Relaxed structures from a DFT study of these cases:
- a 2-atom Ni cluster on bare rutile TiO2(110)
- a single Ni adatom on bare rutile TiO2(110)
- a 3-atom Ni cluster on bare rutile TiO2(110)
- a 4-atom Ni cluster on bare rutile TiO2(110)
- a 5-atom Ni cluster on bare rutile TiO2(110)
- a 6-atom Ni cluster on bare rutile TiO2(110)

They can include metastable forms and reference structures, such as a clean host or a free molecule. Learned potentials proposed many of the starting structures, and made any amorphous part.

A slab (H12Ni4O78Ti36, net moment 2 μB), relaxed in r2SCAN+rVV10 with the first 54 atoms held:
130
Lattice="10.9719 0 0 3.3121 10.4601 0 0 0 28.6" pbc="T T F"
H 0.693 0.504 2
H 3.074 2.247 2
H 5.455 3.991 2
H 7.836 5.734 2
H 10.216 7.477 2
H 12.597 9.221 2
H 6.2 1.511 2.433
O 2.484 1.582 2.391
O 4.865 3.325 2.391
H 8.581 3.255 2.433
H 10.962 4.998 2.433
O 7.245 5.068 2.391
H 2.371 6.741 2.433
O 9.626 6.812 2.391
H 4.751 8.485 2.433
O 12.007 8.555 2.391
H 7.132 10.228 2.433
O 3.415 10.298 2.391
O 6.676 0.872 3.001
O 9.057 2.615 3.001
O 11.438 4.358 3.001
O 2.846 6.102 3.001
O 5.227 7.845 3.001
O 7.608 9.588 3.001
Ti 0 0 4.27
Ti 5.486 0 4.27
O 9.032 0.152 4.27
O 4.321 1.591 4.27
Ti 2.381 1.743 4.27
Ti 7.867 1.743 4.27
O 11.413 1.895 4.27
O 6.701 3.335 4.27
Ti 4.761 3.487 4.27
Ti 10.247 3.487 4.27
O 2.821 3.639 4.27
O 9.082 5.078 4.27
Ti 1.656 5.23 4.27
Ti 7.142 5.23 4.27
O 5.202 5.382 4.27
O 11.463 6.822 4.27
Ti 4.037 6.973 4.27
Ti 9.523 6.973 4.27
O 7.583 7.125 4.27
O 2.871 8.565 4.27
Ti 6.417 8.717 4.27
Ti 11.903 8.717 4.27
O 9.964 8.869 4.27
O 5.252 10.308 4.27
O 6.676 0.872 5.538
O 9.057 2.615 5.538
O 11.438 4.358 5.538
O 2.846 6.102 5.538
O 5.227 7.845 5.538
O 7.608 9.588 5.538
O 2.421 1.747 6.283
O 4.782 3.475 6.299
O 7.162 5.221 6.307
O 9.537 6.961 6.31
O 11.914 8.701 6.306
O 3.323 10.443 6.288
Ti 1.248 0.89 7.41
Ti 13.137 9.56 7.448
O 8.638 0.7 7.549
Ti 3.64 2.61 7.542
Ti 5.944 4.316 7.506
Ti 8.335 6.065 7.453
Ti 10.731 7.82 7.465
O 9.572 9.416 7.544
Ti 6.717 0.85 7.604
O 4.746 1.015 7.585
O 11.016 2.45 7.553
O 7.136 2.764 7.567
O 2.418 4.197 7.574
O 9.498 4.51 7.565
O 4.807 5.943 7.553
Ti 2.876 6.077 7.607
O 11.883 6.259 7.556
O 7.183 7.671 7.555
O 3.291 8.002 7.56
O 5.678 9.738 7.568
Ti 9.079 2.603 7.653
Ti 11.454 4.352 7.657
Ti 5.256 7.837 7.652
Ti 7.631 9.569 7.657
O 2.363 1.717 8.779
O 4.809 3.504 8.82
O 14.275 10.442 8.827
O 7.171 5.236 8.874
O 9.539 6.97 8.875
O 11.909 8.706 8.867
O 6.732 0.83 9.537
O 2.852 6.13 9.537
O 9.083 2.608 9.567
O 11.402 4.41 9.56
O 5.255 7.833 9.566
O 7.674 9.504 9.561
Ti 2.307 1.667 10.6
Ti 11.927 8.713 10.646
Ti 14.272 10.431 10.598
O 4.268 1.525 10.708
O 2.763 3.578 10.712
Ti 7.187 5.242 10.661
Ti 9.539 6.965 10.656
Ti 4.708 3.426 10.769
O 11.393 1.808 10.899
Ti 1.707 5.344 10.863
O 5.186 10.284 10.886
Ti 8.944 10.445 10.859
O 9.048 0.091 11.004
Ti 8 1.79 10.977
O 6.803 3.409 11.031
Ti 10.33 3.528 11.038
O 9.129 5.134 11.048
O 5.325 5.427 11.038
O 11.467 6.854 11.04
Ti 4.143 7.057 10.973
O 2.84 8.568 10.996
Ti 6.503 8.754 11.04
O 10.017 8.833 11.047
O 7.672 7.124 11.053
O 6.604 1.01 12.086
O 9.133 2.611 12.11
O 11.673 4.188 12.124
O 2.977 5.963 12.087
O 5.265 7.892 12.109
O 7.535 9.837 12.124
Ni 3.919 1.312 12.642
Ni 2.456 3.309 12.644
Ni 5.819 2.779 12.668
Ni 4.427 4.678 12.67

A slab (H12Ni4O78Ti36, net moment 2 μB), relaxed in r2SCAN+rVV10 with the first 54 atoms held:
130
Lattice="10.9719 0 0 3.3121 10.4601 0 0 0 28.6" pbc="T T F"
H 0.693 0.504 2
H 3.074 2.247 2
H 5.455 3.991 2
H 7.836 5.734 2
H 10.216 7.477 2
H 12.597 9.221 2
H 6.2 1.511 2.433
O 2.484 1.582 2.391
O 4.865 3.325 2.391
H 8.581 3.255 2.433
H 10.962 4.998 2.433
O 7.245 5.068 2.391
H 2.371 6.741 2.433
O 9.626 6.812 2.391
H 4.751 8.485 2.433
O 12.007 8.555 2.391
H 7.132 10.228 2.433
O 3.415 10.298 2.391
O 6.676 0.872 3.001
O 9.057 2.615 3.001
O 11.438 4.358 3.001
O 2.846 6.102 3.001
O 5.227 7.845 3.001
O 7.608 9.588 3.001
Ti 0 0 4.27
Ti 5.486 0 4.27
O 9.032 0.152 4.27
O 4.321 1.591 4.27
Ti 2.381 1.743 4.27
Ti 7.867 1.743 4.27
O 11.413 1.895 4.27
O 6.701 3.335 4.27
Ti 4.761 3.487 4.27
Ti 10.247 3.487 4.27
O 2.821 3.639 4.27
O 9.082 5.078 4.27
Ti 1.656 5.23 4.27
Ti 7.142 5.23 4.27
O 5.202 5.382 4.27
O 11.463 6.822 4.27
Ti 4.037 6.973 4.27
Ti 9.523 6.973 4.27
O 7.583 7.125 4.27
O 2.871 8.565 4.27
Ti 6.417 8.717 4.27
Ti 11.903 8.717 4.27
O 9.964 8.869 4.27
O 5.252 10.308 4.27
O 6.676 0.872 5.538
O 9.057 2.615 5.538
O 11.438 4.358 5.538
O 2.846 6.102 5.538
O 5.227 7.845 5.538
O 7.608 9.588 5.538
O 2.422 1.749 6.284
O 4.783 3.476 6.301
O 7.16 5.222 6.309
O 9.535 6.961 6.312
O 11.914 8.702 6.308
O 3.322 10.444 6.289
Ti 1.25 0.883 7.405
O 8.638 0.701 7.546
Ti 3.636 2.613 7.545
Ti 5.949 4.306 7.506
Ti 8.332 6.068 7.453
Ti 10.741 7.807 7.466
O 9.571 9.417 7.541
Ti 13.134 9.564 7.452
Ti 6.713 0.84 7.597
O 4.746 1.015 7.584
O 11.015 2.451 7.552
Ti 9.077 2.603 7.647
O 7.136 2.766 7.566
O 2.418 4.197 7.572
O 9.497 4.51 7.565
O 4.806 5.944 7.553
Ti 2.883 6.075 7.599
O 11.881 6.261 7.553
O 7.182 7.671 7.555
Ti 5.253 7.837 7.647
O 3.291 8.002 7.557
O 5.676 9.739 7.565
Ti 11.451 4.346 7.655
Ti 7.635 9.568 7.655
O 2.362 1.718 8.777
O 4.809 3.504 8.823
O 14.275 10.443 8.827
O 7.172 5.237 8.877
O 9.54 6.973 8.878
O 11.909 8.707 8.87
O 6.729 0.832 9.534
O 2.85 6.127 9.533
O 9.081 2.608 9.566
O 11.403 4.407 9.557
O 5.252 7.834 9.565
O 7.67 9.505 9.558
Ti 2.311 1.671 10.596
Ti 11.926 8.714 10.648
Ti 3.303 10.434 10.598
O 4.266 1.525 10.713
O 2.762 3.578 10.717
Ti 7.189 5.245 10.662
Ti 9.542 6.968 10.658
Ti 4.716 3.433 10.775
O 11.394 1.809 10.895
Ti 1.716 5.343 10.858
O 5.186 10.286 10.884
Ti 8.945 10.456 10.857
O 9.049 0.09 11.007
Ti 8.009 1.792 10.973
O 6.805 3.412 11.035
Ti 10.335 3.531 11.04
O 9.131 5.136 11.047
O 5.327 5.429 11.039
O 11.466 6.854 11.039
Ti 4.145 7.067 10.971
O 2.838 8.571 10.999
Ti 6.506 8.76 11.04
O 10.016 8.834 11.046
O 7.673 7.126 11.053
O 6.606 1.012 12.085
O 9.137 2.61 12.11
O 11.675 4.187 12.125
O 2.978 5.966 12.085
O 5.265 7.896 12.109
O 7.534 9.84 12.125
Ni 3.919 1.311 12.649
Ni 5.813 2.776 12.669
Ni 2.454 3.311 12.651
Ni 4.42 4.679 12.67

A slab (H12Ni4O78Ti36, net moment 2 μB), relaxed in r2SCAN+rVV10 with the first 54 atoms held:
130
Lattice="10.9719 0 0 3.3121 10.4601 0 0 0 28.6" pbc="T T F"
H 0.693 0.504 2
H 3.074 2.247 2
H 5.455 3.991 2
H 7.836 5.734 2
H 10.216 7.477 2
H 12.597 9.221 2
H 6.2 1.511 2.433
O 2.484 1.582 2.391
O 4.865 3.325 2.391
H 8.581 3.255 2.433
H 10.962 4.998 2.433
O 7.245 5.068 2.391
H 2.371 6.741 2.433
O 9.626 6.812 2.391
H 4.751 8.485 2.433
O 12.007 8.555 2.391
H 7.132 10.228 2.433
O 3.415 10.298 2.391
O 6.676 0.872 3.001
O 9.057 2.615 3.001
O 11.438 4.358 3.001
O 2.846 6.102 3.001
O 5.227 7.845 3.001
O 7.608 9.588 3.001
Ti 0 0 4.27
Ti 5.486 0 4.27
O 9.032 0.152 4.27
O 4.321 1.591 4.27
Ti 2.381 1.743 4.27
Ti 7.867 1.743 4.27
O 11.413 1.895 4.27
O 6.701 3.335 4.27
Ti 4.761 3.487 4.27
Ti 10.247 3.487 4.27
O 2.821 3.639 4.27
O 9.082 5.078 4.27
Ti 1.656 5.23 4.27
Ti 7.142 5.23 4.27
O 5.202 5.382 4.27
O 11.463 6.822 4.27
Ti 4.037 6.973 4.27
Ti 9.523 6.973 4.27
O 7.583 7.125 4.27
O 2.871 8.565 4.27
Ti 6.417 8.717 4.27
Ti 11.903 8.717 4.27
O 9.964 8.869 4.27
O 5.252 10.308 4.27
O 6.676 0.872 5.538
O 9.057 2.615 5.538
O 11.438 4.358 5.538
O 2.846 6.102 5.538
O 5.227 7.845 5.538
O 7.608 9.588 5.538
O 2.403 1.742 6.304
O 4.781 3.478 6.306
O 7.149 5.206 6.299
O 9.541 6.965 6.297
O 11.925 8.711 6.305
O 3.331 10.454 6.304
Ti 1.228 0.894 7.442
Ti 8.322 6.061 7.434
Ti 3.63 2.626 7.514
Ti 5.935 4.334 7.535
O 11.885 6.254 7.548
Ti 10.706 7.85 7.45
O 3.289 8.004 7.541
Ti 13.131 9.571 7.459
O 8.639 0.703 7.558
Ti 6.699 0.868 7.646
O 4.738 1.013 7.574
O 11.014 2.446 7.567
O 7.131 2.764 7.571
O 2.425 4.197 7.555
O 9.512 4.511 7.574
O 4.804 5.94 7.565
Ti 2.838 6.085 7.574
O 7.182 7.67 7.551
Ti 5.246 7.834 7.636
O 9.575 9.416 7.556
Ti 7.607 9.581 7.632
O 5.679 9.748 7.557
Ti 9.068 2.595 7.668
Ti 11.444 4.354 7.669
O 4.769 3.465 8.835
O 7.185 5.222 8.821
O 9.564 6.962 8.844
O 2.366 1.745 8.85
O 11.925 8.705 8.862
O 3.32 10.449 8.866
O 6.712 0.862 9.549
O 2.814 6.13 9.523
O 5.204 7.894 9.538
O 7.625 9.54 9.54
O 9.066 2.588 9.575
O 11.472 4.353 9.568
Ti 0.001 0.003 10.642
Ti 2.356 1.716 10.639
Ti 7.209 5.328 10.634
Ti 9.581 6.95 10.618
Ti 11.917 8.695 10.638
O 5.264 5.421 10.727
Ti 4.853 3.464 10.782
Ti 3.92 6.982 10.785
O 4.245 1.501 10.877
O 7.688 7.133 10.921
Ti 8.772 10.338 10.912
O 9.051 0.086 11.035
Ti 7.884 1.659 10.977
O 11.404 1.825 10.997
O 6.801 3.439 11.032
Ti 10.199 3.437 11.042
O 9.105 5.125 10.963
Ti 12.555 5.165 11.003
O 11.487 6.855 11.022
O 2.853 8.583 11.018
Ti 6.378 8.705 11.023
O 10.029 8.824 10.985
O 5.197 10.304 11.022
O 2.775 3.53 11.068
O 6.562 0.959 12.103
O 9.013 2.608 12.125
O 11.415 4.345 12.116
O 2.999 5.937 12.072
O 5.308 7.678 12.104
O 7.609 9.569 12.082
Ni 4.948 1.98 12.65
Ni 3.817 4.068 12.7
Ni 5.422 5.842 12.655
Ni 6.379 3.744 12.955

A slab (H12Ni4O78Ti36, net moment 2 μB), relaxed in r2SCAN+rVV10 with the first 54 atoms held:
130
Lattice="10.9719 0 0 3.3121 10.4601 0 0 0 28.6" pbc="T T F"
H 0.693 0.504 2
H 3.074 2.247 2
H 5.455 3.991 2
H 7.836 5.734 2
H 10.216 7.477 2
H 12.597 9.221 2
H 6.2 1.511 2.433
O 2.484 1.582 2.391
O 4.865 3.325 2.391
H 8.581 3.255 2.433
H 10.962 4.998 2.433
O 7.245 5.068 2.391
H 2.371 6.741 2.433
O 9.626 6.812 2.391
H 4.751 8.485 2.433
O 12.007 8.555 2.391
H 7.132 10.228 2.433
O 3.415 10.298 2.391
O 6.676 0.872 3.001
O 9.057 2.615 3.001
O 11.438 4.358 3.001
O 2.846 6.102 3.001
O 5.227 7.845 3.001
O 7.608 9.588 3.001
Ti 0 0 4.27
Ti 5.486 0 4.27
O 9.032 0.152 4.27
O 4.321 1.591 4.27
Ti 2.381 1.743 4.27
Ti 7.867 1.743 4.27
O 11.413 1.895 4.27
O 6.701 3.335 4.27
Ti 4.761 3.487 4.27
Ti 10.247 3.487 4.27
O 2.821 3.639 4.27
O 9.082 5.078 4.27
Ti 1.656 5.23 4.27
Ti 7.142 5.23 4.27
O 5.202 5.382 4.27
O 11.463 6.822 4.27
Ti 4.037 6.973 4.27
Ti 9.523 6.973 4.27
O 7.583 7.125 4.27
O 2.871 8.565 4.27
Ti 6.417 8.717 4.27
Ti 11.903 8.717 4.27
O 9.964 8.869 4.27
O 5.252 10.308 4.27
O 6.676 0.872 5.538
O 9.057 2.615 5.538
O 11.438 4.358 5.538
O 2.846 6.102 5.538
O 5.227 7.845 5.538
O 7.608 9.588 5.538
O 2.437 1.737 6.288
O 4.78 3.442 6.292
O 7.18 5.205 6.288
O 9.558 6.951 6.305
O 11.928 8.689 6.304
O 3.338 10.43 6.284
Ti 1.288 0.885 7.444
Ti 8.338 6.054 7.439
Ti 13.162 9.567 7.438
O 8.653 0.694 7.514
O 11.02 2.446 7.528
Ti 5.934 4.274 7.463
O 4.813 5.937 7.501
O 7.193 7.66 7.514
Ti 10.765 7.791 7.47
O 9.579 9.399 7.525
O 4.769 1.007 7.597
Ti 3.634 2.556 7.621
O 7.142 2.756 7.598
O 2.419 4.184 7.555
O 9.505 4.501 7.576
Ti 2.898 6.048 7.63
O 11.893 6.252 7.566
Ti 5.258 7.821 7.62
O 3.298 7.991 7.57
O 5.675 9.717 7.568
Ti 6.737 0.807 7.658
Ti 9.086 2.591 7.655
Ti 11.47 4.318 7.657
Ti 7.65 9.543 7.668
O 10.941 0 8.813
O 2.351 1.699 8.777
O 4.785 3.568 8.786
O 7.168 5.278 8.823
O 9.552 6.971 8.86
O 11.908 8.715 8.857
O 6.799 0.742 9.537
O 2.891 6.07 9.527
O 5.278 7.759 9.538
O 7.666 9.468 9.524
O 9.139 2.543 9.556
O 11.445 4.355 9.552
O 4.389 1.53 10.39
Ti 7.231 5.193 10.606
Ti 9.572 6.954 10.648
Ti 11.909 8.721 10.644
Ti 3.314 10.446 10.595
Ti 2.473 1.575 10.746
Ti 4.833 3.389 10.769
O 6.827 3.369 10.751
O 2.828 3.522 10.786
O 5.171 10.192 10.806
Ti 5.541 0.044 10.907
Ti 1.716 5.253 10.895
Ti 7.975 1.784 10.969
O 11.454 1.778 10.952
Ti 10.371 3.446 11.025
O 9.155 5.103 10.994
O 11.495 6.832 11.013
Ti 4.102 7.018 10.952
O 7.698 7.095 11.029
O 2.844 8.543 10.963
Ti 6.473 8.635 10.961
O 10.008 8.826 11.05
O 9.049 0.075 11.054
O 5.379 5.385 11.055
O 6.482 1.146 12.087
O 9.111 2.615 12.088
O 11.691 4.173 12.112
O 3.01 5.912 12.083
O 5.256 7.843 12.077
O 7.5 9.747 12.09
Ni 3.413 0.867 12.75
Ni 2.625 3.188 12.73
Ni 4.518 4.669 12.685
Ni 5.072 2.391 12.862

A slab (H12Ni4O78Ti36, net moment 2 μB), relaxed in r2SCAN+rVV10 with the first 54 atoms held:
130
Lattice="10.9719 0 0 3.3121 10.4601 0 0 0 28.6" pbc="T T F"
H 0.693 0.504 2
H 3.074 2.247 2
H 5.455 3.991 2
H 7.836 5.734 2
H 10.216 7.477 2
H 12.597 9.221 2
H 6.2 1.511 2.433
O 2.484 1.582 2.391
O 4.865 3.325 2.391
H 8.581 3.255 2.433
H 10.962 4.998 2.433
O 7.245 5.068 2.391
H 2.371 6.741 2.433
O 9.626 6.812 2.391
H 4.751 8.485 2.433
O 12.007 8.555 2.391
H 7.132 10.228 2.433
O 3.415 10.298 2.391
O 6.676 0.872 3.001
O 9.057 2.615 3.001
O 11.438 4.358 3.001
O 2.846 6.102 3.001
O 5.227 7.845 3.001
O 7.608 9.588 3.001
Ti 0 0 4.27
Ti 5.486 0 4.27
O 9.032 0.152 4.27
O 4.321 1.591 4.27
Ti 2.381 1.743 4.27
Ti 7.867 1.743 4.27
O 11.413 1.895 4.27
O 6.701 3.335 4.27
Ti 4.761 3.487 4.27
Ti 10.247 3.487 4.27
O 2.821 3.639 4.27
O 9.082 5.078 4.27
Ti 1.656 5.23 4.27
Ti 7.142 5.23 4.27
O 5.202 5.382 4.27
O 11.463 6.822 4.27
Ti 4.037 6.973 4.27
Ti 9.523 6.973 4.27
O 7.583 7.125 4.27
O 2.871 8.565 4.27
Ti 6.417 8.717 4.27
Ti 11.903 8.717 4.27
O 9.964 8.869 4.27
O 5.252 10.308 4.27
O 6.676 0.872 5.538
O 9.057 2.615 5.538
O 11.438 4.358 5.538
O 2.846 6.102 5.538
O 5.227 7.845 5.538
O 7.608 9.588 5.538
O 2.398 1.729 6.302
O 4.783 3.474 6.29
O 7.182 5.237 6.295
O 9.536 6.952 6.308
O 11.918 8.7 6.297
O 3.333 10.447 6.301
Ti 3.641 2.576 7.445
Ti 6.043 4.355 7.435
Ti 13.106 9.519 7.433
O 8.636 0.692 7.54
Ti 1.237 0.813 7.459
O 11.026 2.438 7.531
O 7.129 2.763 7.549
O 2.431 4.185 7.532
O 4.807 5.932 7.546
Ti 10.696 7.776 7.516
Ti 6.718 0.848 7.639
O 4.741 1.032 7.554
Ti 11.49 4.316 7.615
O 9.51 4.501 7.577
Ti 2.871 6.074 7.647
Ti 8.412 6.067 7.582
O 11.895 6.249 7.558
O 7.182 7.677 7.581
O 3.29 7.997 7.555
O 9.573 9.426 7.557
O 5.671 9.746 7.558
Ti 9.1 2.573 7.657
Ti 5.263 7.8 7.673
Ti 7.642 9.55 7.684
O 0.02 0.002 8.848
O 2.392 1.738 8.845
O 4.75 3.481 8.824
O 7.132 5.186 8.805
O 9.565 6.985 8.829
O 11.938 8.724 8.833
O 6.695 0.879 9.53
O 9.115 2.538 9.524
O 11.492 4.307 9.511
O 2.871 6.08 9.533
O 5.211 7.854 9.54
O 7.611 9.614 9.534
Ti 2.407 1.725 10.631
Ti 4.765 3.474 10.607
Ti 11.929 8.736 10.627
Ti 3.338 10.446 10.633
O 9.04 5.023 10.718
Ti 7.079 5.23 10.669
Ti 9.477 6.94 10.842
O 7.518 7.053 10.786
Ti 5.553 0.07 10.942
O 6.626 3.315 10.888
Ti 10.371 3.466 10.859
O 10.062 8.926 10.918
O 9.114 0.152 11.004
O 4.293 1.605 10.983
Ti 7.909 1.765 10.997
O 11.466 1.857 11.014
O 2.838 3.574 10.995
Ti 1.772 5.254 10.958
O 5.184 5.315 10.957
O 11.556 6.896 10.971
Ti 4.076 7.011 11.008
O 2.889 8.621 10.98
Ti 6.448 8.717 10.994
O 5.263 10.344 10.998
O 6.705 0.891 12.073
O 8.995 2.796 12.084
O 11.377 4.484 12.065
O 2.882 6.102 12.086
O 5.279 7.835 12.085
O 7.755 9.454 12.103
Ni 8.776 4.677 12.614
Ni 10.666 6.291 12.691
Ni 9.213 8.242 12.678
Ni 8.813 6.474 14.017

A slab (H12Ni4O78Ti36, net moment 2.5 μB), relaxed in r2SCAN+rVV10 with the first 54 atoms held:
130
Lattice="10.9719 0 0 3.3121 10.4601 0 0 0 28.6" pbc="T T F"
H 0.693 0.504 2
H 3.074 2.247 2
H 5.455 3.991 2
H 7.836 5.734 2
H 10.216 7.477 2
H 12.597 9.221 2
H 6.2 1.511 2.433
O 2.484 1.582 2.391
O 4.865 3.325 2.391
H 8.581 3.255 2.433
H 10.962 4.998 2.433
O 7.245 5.068 2.391
H 2.371 6.741 2.433
O 9.626 6.812 2.391
H 4.751 8.485 2.433
O 12.007 8.555 2.391
H 7.132 10.228 2.433
O 3.415 10.298 2.391
O 6.676 0.872 3.001
O 9.057 2.615 3.001
O 11.438 4.358 3.001
O 2.846 6.102 3.001
O 5.227 7.845 3.001
O 7.608 9.588 3.001
Ti 0 0 4.27
Ti 5.486 0 4.27
O 9.032 0.152 4.27
O 4.321 1.591 4.27
Ti 2.381 1.743 4.27
Ti 7.867 1.743 4.27
O 11.413 1.895 4.27
O 6.701 3.335 4.27
Ti 4.761 3.487 4.27
Ti 10.247 3.487 4.27
O 2.821 3.639 4.27
O 9.082 5.078 4.27
Ti 1.656 5.23 4.27
Ti 7.142 5.23 4.27
O 5.202 5.382 4.27
O 11.463 6.822 4.27
Ti 4.037 6.973 4.27
Ti 9.523 6.973 4.27
O 7.583 7.125 4.27
O 2.871 8.565 4.27
Ti 6.417 8.717 4.27
Ti 11.903 8.717 4.27
O 9.964 8.869 4.27
O 5.252 10.308 4.27
O 6.676 0.872 5.538
O 9.057 2.615 5.538
O 11.438 4.358 5.538
O 2.846 6.102 5.538
O 5.227 7.845 5.538
O 7.608 9.588 5.538
O 2.422 1.747 6.283
O 4.781 3.474 6.298
O 7.162 5.22 6.305
O 9.537 6.958 6.308
O 11.914 8.701 6.305
O 3.324 10.442 6.287
Ti 1.244 0.893 7.412
Ti 13.129 9.574 7.447
O 8.643 0.695 7.54
O 11.02 2.445 7.547
Ti 3.628 2.618 7.542
Ti 5.935 4.319 7.504
O 4.809 5.938 7.549
Ti 8.326 6.071 7.45
O 11.879 6.266 7.547
Ti 10.726 7.825 7.463
O 9.577 9.408 7.538
Ti 6.707 0.856 7.591
O 4.745 1.02 7.578
Ti 9.073 2.606 7.647
O 7.131 2.766 7.559
O 2.423 4.191 7.568
Ti 11.447 4.353 7.645
O 9.495 4.514 7.56
Ti 2.868 6.087 7.593
O 7.187 7.664 7.551
Ti 5.248 7.839 7.646
O 3.289 8.006 7.551
Ti 7.624 9.571 7.644
O 5.677 9.742 7.558
O 2.364 1.716 8.777
O 4.809 3.505 8.818
O 14.276 10.44 8.821
O 7.17 5.235 8.869
O 9.542 6.971 8.871
O 11.911 8.706 8.864
O 6.73 0.829 9.525
O 11.402 4.41 9.548
O 2.848 6.132 9.524
O 7.672 9.505 9.548
O 9.079 2.61 9.557
O 5.252 7.834 9.556
Ti 2.306 1.666 10.603
Ti 11.923 8.71 10.642
Ti 14.268 10.428 10.595
O 4.271 1.527 10.704
O 2.766 3.582 10.706
Ti 7.19 5.244 10.656
Ti 9.542 6.967 10.652
Ti 4.716 3.432 10.771
Ti 1.708 5.335 10.846
Ti 8.935 10.448 10.844
O 11.393 1.81 10.892
O 5.186 10.285 10.885
O 9.049 0.093 11.001
Ti 7.999 1.783 10.969
O 6.804 3.41 11.027
Ti 10.328 3.523 11.031
O 9.131 5.133 11.04
O 5.327 5.428 11.03
O 11.468 6.851 11.034
Ti 4.135 7.06 10.968
O 7.671 7.127 11.043
O 2.841 8.57 10.995
Ti 6.498 8.755 11.031
O 10.014 8.836 11.038
O 6.602 1.011 12.076
O 9.131 2.608 12.101
O 11.672 4.186 12.113
O 2.977 5.961 12.076
O 5.261 7.893 12.1
O 7.533 9.836 12.113
Ni 3.917 1.308 12.635
Ni 2.45 3.31 12.636
Ni 5.815 2.777 12.667
Ni 4.424 4.676 12.668

A slab (H12Ni4O78Ti36, net moment 2.5 μB), relaxed in r2SCAN+rVV10 with the first 54 atoms held:
130
Lattice="10.9719 0 0 3.3121 10.4601 0 0 0 28.6" pbc="T T F"
H 0.693 0.504 2
H 3.074 2.247 2
H 5.455 3.991 2
H 7.836 5.734 2
H 10.216 7.477 2
H 12.597 9.221 2
H 6.2 1.511 2.433
O 2.484 1.582 2.391
O 4.865 3.325 2.391
H 8.581 3.255 2.433
H 10.962 4.998 2.433
O 7.245 5.068 2.391
H 2.371 6.741 2.433
O 9.626 6.812 2.391
H 4.751 8.485 2.433
O 12.007 8.555 2.391
H 7.132 10.228 2.433
O 3.415 10.298 2.391
O 6.676 0.872 3.001
O 9.057 2.615 3.001
O 11.438 4.358 3.001
O 2.846 6.102 3.001
O 5.227 7.845 3.001
O 7.608 9.588 3.001
Ti 0 0 4.27
Ti 5.486 0 4.27
O 9.032 0.152 4.27
O 4.321 1.591 4.27
Ti 2.381 1.743 4.27
Ti 7.867 1.743 4.27
O 11.413 1.895 4.27
O 6.701 3.335 4.27
Ti 4.761 3.487 4.27
Ti 10.247 3.487 4.27
O 2.821 3.639 4.27
O 9.082 5.078 4.27
Ti 1.656 5.23 4.27
Ti 7.142 5.23 4.27
O 5.202 5.382 4.27
O 11.463 6.822 4.27
Ti 4.037 6.973 4.27
Ti 9.523 6.973 4.27
O 7.583 7.125 4.27
O 2.871 8.565 4.27
Ti 6.417 8.717 4.27
Ti 11.903 8.717 4.27
O 9.964 8.869 4.27
O 5.252 10.308 4.27
O 6.676 0.872 5.538
O 9.057 2.615 5.538
O 11.438 4.358 5.538
O 2.846 6.102 5.538
O 5.227 7.845 5.538
O 7.608 9.588 5.538
O 2.401 1.742 6.304
O 4.781 3.478 6.304
O 7.15 5.207 6.298
O 9.542 6.967 6.298
O 11.923 8.712 6.307
O 3.329 10.456 6.306
Ti 1.227 0.893 7.443
Ti 8.322 6.063 7.433
Ti 3.629 2.626 7.513
Ti 5.933 4.335 7.534
O 11.88 6.26 7.547
O 7.184 7.664 7.548
Ti 10.709 7.848 7.453
O 3.284 8.011 7.541
Ti 13.127 9.575 7.461
O 8.643 0.697 7.557
Ti 6.698 0.868 7.641
O 4.736 1.019 7.57
O 11.018 2.441 7.564
O 7.125 2.769 7.57
O 2.428 4.194 7.553
O 9.507 4.515 7.567
O 4.807 5.936 7.566
Ti 2.839 6.086 7.568
Ti 5.245 7.838 7.628
O 9.578 9.41 7.553
Ti 7.609 9.58 7.627
O 5.675 9.754 7.553
Ti 9.067 2.6 7.661
Ti 11.446 4.352 7.665
O 2.366 1.745 8.848
O 4.766 3.465 8.835
O 7.185 5.223 8.821
O 9.564 6.963 8.842
O 11.925 8.707 8.86
O 3.319 10.448 8.863
O 6.714 0.86 9.541
O 2.814 6.134 9.514
O 5.202 7.896 9.53
O 7.626 9.54 9.532
O 9.065 2.589 9.566
O 11.47 4.353 9.56
Ti 0.001 0.002 10.642
Ti 2.355 1.716 10.637
Ti 7.212 5.327 10.631
Ti 9.581 6.954 10.618
Ti 11.917 8.697 10.639
O 5.265 5.424 10.724
Ti 4.85 3.467 10.779
Ti 3.925 6.984 10.777
O 4.245 1.504 10.874
O 7.686 7.135 10.917
Ti 8.774 10.343 10.907
O 9.05 0.089 11.029
Ti 7.885 1.665 10.971
O 11.402 1.826 10.991
O 6.798 3.439 11.027
Ti 10.201 3.441 11.034
O 9.107 5.127 10.963
Ti 12.558 5.168 10.998
O 11.486 6.854 11.018
O 2.853 8.582 11.015
Ti 6.382 8.705 11.016
O 10.028 8.827 10.984
O 5.197 10.304 11.016
O 2.774 3.532 11.058
O 6.561 0.962 12.096
O 9.013 2.611 12.117
O 11.418 4.345 12.109
O 2.999 5.936 12.065
O 5.307 7.683 12.096
O 7.609 9.572 12.074
Ni 4.942 1.978 12.65
Ni 3.815 4.073 12.697
Ni 5.421 5.848 12.654
Ni 6.372 3.746 12.95
